First-principles data

Crystal & Symmetry & System & Method & Result \\
\hline
monoclinic RbPd$_{2}$As$_{2}$ & C2/m, No. 12 & - & r²SCAN & theoretical band gap 0.00 eV \\
tetragonal BaCaBe$_{4}$N$_{4}$ & P4/nbm, No. 125 & start: r²SCAN & G₀W₀@r2SCAN & minimum direct G0W0 band gap (r2SCAN starting point) 3.21 eV; offset of the smallest direct gap above the band gap in G0W0 starting from r2SCAN 0.00 eV \\
orthorhombic Ba$_{3}$YBi$_{3}$(001) slab & Cmce, No. 64 & - & r2SCAN+rVV10 & ionization potential (IP) 3.54 eV \\
monoclinic KLiO & C2/m, No. 12 & - & HSE06 & E$_{form}$ -1.41 eV/atom \\
monoclinic Cu$_{2}$MgGeO$_{4}$ & C2/m, No. 12 & - & r²SCAN & bulk elastic modulus 147 GPa \\
trigonal Co$_{3}$Ni$_{2}$CuTe$_{2}$ & P3m1, No. 156 & - & r²SCAN & E$_{form}$ 0.01 eV/atom \\
Ac2C2N & I41/amd & - & r2SCAN+rVV10 & density 8.38 g/cm³; energy relative to competing phases 58 meV/atom; cohesive energy of the solid 6.22 eV/atom; N(E$_{F}$) 0.24 per eV per atom \\
tetragonal Cs$_{2}$K$_{5}$SbTe$_{2}$ & I4/mmm, No. 139 & - & r²SCAN & electronic contribution to the dielectric constant from r2SCAN 4.34 \\
triclinic Ag$_{7}$Hg$_{4}$AlSn$_{3}$TcTe$_{8}$Se$_{8}$ & P1, No. 1 & - & r2SCAN+rVV10 & bulk elastic modulus 35 GPa \\
hexagonal Na$_{2}$LiSb(0001) slab & P6$_{3}$/mmc, No. 194 & - & r2SCAN+rVV10 & surface formation energy 0.33 J/m^2 \\
tetragonal AlPaCl$_{8}$ & I-4, No. 82 & - & r²SCAN & net magnetization 0.00 μB/atom \\
monoclinic Sb$_{2}$AsS$_{2}$ & C2/m, No. 12 & - & r2SCAN+D3 & interlayer slip barrier per unit area 6.74 meV/Å²; barrier height for layer gliding (at the higher-barrier gap where there are two) 6.74 meV/Å² \\
cubic LiPtZn$_{2}$(331) slab & Fm-3m, No. 225 & - & r2SCAN+rVV10 & surface formation energy 1.40 J/m^2 \\
hexagonal Zr$_{2}$Fe$_{3}$Ni & P6$_{3}$/mmc, No. 194 & - & r²SCAN & shear modulus 69 GPa; E-modulus 178 GPa \\
Au17InAl18S36 & Amm2 & - & HSE06 & theoretical energy gap including spin-orbit interaction 1.06 eV; density 6.02 g/cm³; energy relative to competing phases 15 meV/atom \\
trigonal Mn$_{4}$FeGe$_{3}$ & P-31m, No. 162 & - & r²SCAN & shear modulus 60 GPa; E-modulus 152 GPa \\